1. HfO2 (hafnia) (space group Pca21), Ti-on-Hf substitution (Ti_Hf), M_tot = 0 μ_B at q = 0, M_tot = 1 μ_B at q = -1: DD-r2SCAN + one-dimensional multiphonon theory with HSE06 coupling (remark: depends on where the coupling is taken; such values missed their lab check badly, and real capture can be far faster) direct multiphonon capture cross-section at 300 K (electron capture at charge 0) 3.7e-20 cm²
2. isolated neutral Cl–Ga diatomic system, different orbitals for different spins, lowest state found: scalar-relativistic Hartree-Fock (remark: unlike r2SCAN's) net number of unpaired spins (0.25 Å apart) 2, net number of unpaired spins (0.35 Å apart) 2
3. amorphous Si3N4 with 4.3×10¹⁴ cm⁻² NH2 and 4.3×10¹⁴ cm⁻² NH, reaction [C3H6Cl2Si]H* + RuO4 → [C3H6Cl2Si]ORuO2(OH)* at a full inhibitor layer of trichloro(propyl)silane (bound by Si(nPr)Cl3 + H* → SiC3H7Cl2* + HCl; 2.6 per nm²), less one molecule per cell,, A = 1.16 nm² per cell: optB88-vdW//r2SCAN+rVV10 (remark: not checked against measurements; from a constrained structure, not a true saddle; its edge-sharing tetrahedra may be unusually reactive; one patch of a glass that a learned potential made; the slab has a lower form) transition-state energy (relative to the separated reactants) 0.34 eV, activation barrier (from the adsorbed state) 0.96 eV
4. amorphous In-Ga-Zn oxide (In:Ga:Zn = 2:2:1), O atom (bonded to 3 Ga; 2.38 Å from the defect) at interstitial H (charge -1; as H on metal; nearest metals Ga at 1.7 Å, Zn at 1.8 Å, Zn at 2.7 Å, Ga at 3.0 Å and Ga at 3.1 Å): r2SCAN meta-GGA (remark: such values missed their lab check; a learned potential made the glass; usually not the lowest form at this charge) quadrupole coupling C_Q of ¹⁷O 4.60 MHz, field-gradient asymmetry η 0.11
5. dried non-crystalline SiO2 with strained, surface-exposed Si and free OH at an areal density of 1.4 nm⁻², C atom (in C3H5O2; bonded to 2 H and 2 C) of reacted EtCOOH (split into C3H5O2 (on Si) and H (on O)), at a coverage of 0.69/nm²: HSE06 ΔSCF on r2SCAN+rVV10 geometries (remark: its lab check passed, but had no case like this; one small patch, and a learned potential made the glass; the surface is metastable, as it has a lower form; other products may be lower) core-level C 1s binding energy (from the vacuum level of the adsorbate-free surface, calibrated to one measured line) 291.52 eV
6. MeSH adsorbed on bare Ru(0001), coverage 0.99 per nm², reacted: split into CH3S (on Ru) and H (on Ru), 1 S-H bond opened: r2SCAN+rVV10 (remark: this method missed its lab check; other products may be lower) reactive adsorption energy from the gas (negative if exothermic) -3.22 eV
7. gas-phase dissociation AlMe2(OEt)⁺ → AlMe(OEt) + CH3⁺: ωB97M-V//ωB97X-D3(BJ) (remark: not checked against measurements) dissociation energy at 0 K 4.37 eV
8. the reaction Cu(CF3C(O)CC(CF3)O)(hfac)* → Cu(hfac)* + CF3C(O)CC(CF3)O* on Cu(111), hfac: hexafluoroacetylacetonate: harmonic transition-state theory on RPBE//rev-vdW-DF2 (remark: the saddle has no imaginary mode on a rigid slab) log10 of the forward rate constant in s⁻¹ (200 °C) 13.0, log10 of the forward rate constant in s⁻¹ (300 °C) 13.1, log10 of the forward rate constant in s⁻¹ (400 °C) 13.1, log10 of the backward rate constant in s⁻¹ (300 °C, per site at unit coverages) 8.9
9. InGaZnO4 quenched into the amorphous state at 3 K ps⁻¹, Ga atom (bonded to 5 O at 1.83 to 2.15 Å), undefected host, quenched structure no. 1: HSE06 on r2SCAN geometries (remark: such values missed their lab check; a learned potential made the glass) quadrupole coupling C_Q of ⁷¹Ga 9.6 MHz
10. one-OH-one-H-per-dimer Si(100)-(2×1) with all OH on the same side of the row, etch step (*Si)2(*SiH)Si(OH) + H2O(g) + H2O(g) → (*Si)(*SiH)Si(OH)2 + *SiH + H2O(g) (H2O breaking the Si-Si back bond, with a second H2O as the proton's relay), surface area of 1.18 nm² per cell: r2SCAN+rVV10 (remark: not checked against measurements) co-adsorption energy of both molecules before reaction (negative if bound) -1.36 eV, reaction energy (from the separated reactants to the separated products) -0.45 eV, reaction energy (from the separated reactants to the separated products, at the best site found) -0.61 eV, reaction energy (from the separated reactants to the adsorbed products, before desorption) -1.00 eV
11. clean Si0.25Ge0.75(001)-2×1, gain peak (mostly the antisymmetric Si-H stretch of SiH3 bonded to Si) in the infrared difference spectrum (after less before, reacting groups only, field normal to the surface, 20 cm-1 line width) of the step Si2H6(g) → Si2H5* + H* (at the two atoms of one dimer (bare Si and bare Si)), in-plane cell area of 2.5 nm²: r2SCAN+rVV10 (remark: not checked against measurements; this method's intensities are noisy on Si and Ge, and weak ones by twofold or more; the product may have lower forms) infrared intensity gained (per cell, as that of one line of the same height) 35 km/mol
12. 2×1-reconstructed clean Si(001) surface at +1.5% biaxial in-plane strain, reaction Ge (second layer) + Si (top layer) → Ge (top layer) + Si (second layer) (direct exchange between the top two layers; the two bonded atoms swap places directly, with no adatom or vacancy to help), A = 2.44 nm² per surface cell: r2SCAN+rVV10 (remark: a bare dimer is flat rather than buckled in some state; on this stretched face a flat dimer may be lower) zero-point correction to the activation barrier -0.04 eV, zero-point correction to the reaction energy 0.00 eV